compound & symmetry & theory & ρλ product along the least favorable axis [×10⁻¹⁶ Ω m²] \\
\hline
Ca5Al2Sn5 & C2/m & r²SCAN & 114 \\